DFT results

| crystal | space group | case | functional | volume [Å³/atom] |
|---|---|---|---|---|
| Hg5ZnSeSTe4 | P3m1 | 2 + 2 superlattice | DFT (PBEsol) | 30.9 |
| In3Pd2 | P-3m1 | - | DFT (PBEsol) | 19.6 |